Within DFT-r2SCAN, the ($\mathrm{Al_{Ga}}$–$\mathrm{O_{i}}$) defect complex in indium gallium zinc oxide InGaZnO$_{4}$ (P2/m) (Ga and Zn ordered in rows, charge 0, Cs symmetry, local vibrational mode: the highest of 2, mainly a stretch of O-O) (remark: its lab check passed, but had no case like this) is found to have a harmonic frequency ω of 989 cm-1, a harmonic wavenumber after ¹⁶O → ¹⁸O isotopic substitution of the defect's oxygen of 964 cm-1 and a harmonic wavenumber after ¹⁶O → ¹⁸O isotope substitution at an O site 1.45 Å from the defect O atom of 960 cm-1.

thermal atomic layer deposition of Mo on Mo(110) from MoI$_{4}$ and SiH(CH$_{3}$)$_{3}$, with MoI$_{4}$ dosed first (doses: 10 Pa for 2 s then 100 Pa for 10 s, with 5 s purges) was studied in a mean-field microkinetic model on RPBE//rev-vdW-DF2 (worse than guessing on published processes) (remark: this model missed its lab check; saturation is unsure, as dense layers rebuild the surface; unlimited, CVD-like growth from an endless supply of gas, with solid C favoured; not yet steady), where its net Mo growth per cycle at 200 °C equals 0.64 atoms/nm².

a 2-atom Rh cluster on α-cristobalite SiO2(101) with 4.9 Si-CH3 per nm² (lowest form found, unreacted with the surface) was studied in r2SCAN+rVV10 (remark: this method missed its lab check; rests on an intact structure that is metastable against reacting with the surface), where its energy per atom relative to the bulk metal equals 3.88 eV and its average binding energy per atom of the supported cluster, free-atom reference (positive = bound) equals 1.91 eV.

Within r2SCAN+rVV10, atomic N adsorbed on bare Ru(0001) (coverage 0.99 per nm²) is found to have a sum of the net atomic Bader charges over the adsorbate of -0.92 e, an adsorbate-induced work-function shift, Δφ of 0.06 eV and an absolute value of the Hirshfeld magnetic moment on the adsorbate of 0.00 Bohr magnetons.

Within PBEsol ΔSCF on r2SCAN+rVV10 geometries, a C atom (bonded to 2 H, N and C; one of 3 alike) of intact adsorbed NEt3 on HfO$_{2}$($\bar{1}$11) (monoclinic, hydroxylated, 2.3 terminal OH nm⁻² + 2.3 bridging OH nm⁻²) (θ = 0.76 nm⁻²) (remark: its lab check passed, but had no case like this) is found to have a C 1s core-level binding energy (CLBE, from the surface's pre-adsorption vacuum level, aligned to one measured peak) of 290.56 eV.

Within HSE06 ΔSCF on r2SCAN+rVV10 geometries, a Sn atom (in Cl3Sn; bonded to 3 Cl, and to Si of the surface) of reacted SnCl4 (split into Cl3Sn (on Si) and Cl (on Si)) on H-terminated Si(100)-(2×1) (one H per dimer atom) (θ = 0.85 nm⁻²) (remark: its lab check passed, but had no case like this; its calibration, in a metal, may not carry over; other products may be lower) is found to have a Sn 3d5/2 core-level binding energy (CLBE, from the surface's pre-adsorption vacuum level, aligned to one measured peak) of 491.68 eV.